First-principles data

crystal  symmetry  method  result
Li2Mg2NiRhIn2  P-4m2, No. 115  r²SCAN  V/N 15.9 Å3/atom
NaSrAsO4  Pnma, No. 62  r²SCAN  Bader volume averaged over Na sites 8.7 Å3; Bader volume averaged over Sr sites 18.0 Å3; Bader volume averaged over As sites 8.0 Å3; Bader volume averaged over O sites 18.6 Å3
Y3ScPd2  Immm, No. 71  r²SCAN  Bader volume averaged over Y sites 20.1 Å3; Bader volume averaged over Sc sites 15.0 Å3; Bader volume averaged over Pd sites 36.4 Å3
Sr2NpZrO6  C2/m, No. 12  HSE06  calculated direct band gap 3.76 eV
HfAgAu2  Pmmn, No. 59  r²SCAN  N_5d(EF) of Hf in states/(eV·Hf atom) 0.96; N_4d(EF) of Ag in states/(eV·Ag atom) 0.047; N_5d(EF) of Au in states/(eV·Au atom) 0.085
CaFeRhC2  I-4m2, No. 119  r²SCAN  shortest Fe–C bond length 2.01 Å; shortest Rh–C bond length 2.01 Å; shortest Ca–C bond length 3.00 Å
In4Ge  C2/m  r²SCAN  number of electrons in occupied 4p states per Ge atom 2.4; centre of gravity of the occupied Ge 4p states with respect to the Fermi energy -3.19 eV
SrLaMg2Ni  P4/mmm, No. 123  r²SCAN  ρλ along the worst axis 30.4 ×10⁻¹⁶ Ω m²
CoRhIr2  C2/m  r²SCAN  rigidity modulus 176 GPa; Young's modulus 442 GPa; Poisson's ratio (μ) 0.25; theoretical density 16.9 g/cc; B 300 GPa; AU 0.40
SrGa2As2O7  R32, No. 155  r2SCAN shifted to the HSE06 gap  refractive index for 589 nm light polarised normal to the c axis 1.81; refractive index nc at 589 nm 1.73
monoclinic double perovskite Ba2NdNbO6  C2/m, No. 12  r²SCAN  energy separation between the two highest valence bands 0.06 eV
TiNbIrPt  Pmmm, No. 47  r²SCAN  number of electrons in occupied 3d states per Ti atom 2.8; centre of gravity of the occupied Ti 3d states with respect to the Fermi energy -2.00 eV; number of electrons in occupied 4d states per Nb atom 4.3; centre of gravity of the occupied Nb 4d states with respect to the Fermi energy -2.75 eV; number of electrons in occupied 5d states per Ir atom 7.9; centre of gravity of the occupied Ir 5d states with respect to the Fermi energy -3.28 eV
LiY3Rh2  P-3m1, No. 164  r²SCAN  Bader volume averaged over Li sites 3.8 Å3; Bader volume averaged over Y sites 17.3 Å3; Bader volume averaged over Rh sites 34.8 Å3
Ni2Pd9Pt  P4/mmm, No. 123  HSE06  calculated energy band gap 0.00 eV
ZrMo2Fe9  R-3m, No. 166  r²SCAN  Bader volume averaged over Zr sites 13.9 Å3; Bader volume averaged over Mo sites 16.3 Å3; Bader volume averaged over Fe sites 12.6 Å3
Zr4C2P  Cmcm, No. 63  r²SCAN  V/N 15.8 Å3/atom
Zr2CuSb3  P-4m2, No. 115  r²SCAN  DOS at EF with SOC 0.48 per eV per atom
Ti2TaRh  P4/mmm, No. 123  r²SCAN  unscreened plasma frequency 4.58 eV; Fermi velocity vF (rms) 3.87 ×10⁵ m/s; bulk resistivity × electron mean free path 9.84 ×10⁻¹⁶ Ω m²; minimum plasma energy ħω_p 2.74 eV; maximum plasma energy ħω_p 5.26 eV; ρ0λ along the best axis 7.65 ×10⁻¹⁶ Ω m²
BaCuSbSe3  Pbam  r2SCAN+rVV10  E above hull 0.0 meV atom⁻¹; cohesive energy 3.88 eV/atom; theoretical density 5.54 g/cc; energy of formation including the spin-orbit interaction -0.997 eV/atom
PdAu8In2  C2/m, No. 12  r²SCAN  DOS at EF 0.31 per eV per atom
Sc3CuC2  P63/mmc, No. 194  r²SCAN  real relative permittivity (n² − k²) at 633 nm -4.0; dielectric loss factor ε″ at 633 nm wavelength 31
Pb2ThF8  C2/m  r2SCAN+rVV10  me* (16° from a*) 0.79 m0; effective mass of electrons along the crystallographic b axis 0.86 m0; electron effective mass at 16° from the c axis 1.4 m0
KNpCl5  C2/c  r2SCAN+U  V/N 34.7 Å3/atom
PuHCl4  P-1, No. 2  r2SCAN+rVV10  local magnetic moment on Pu 4.70 Bohr magnetons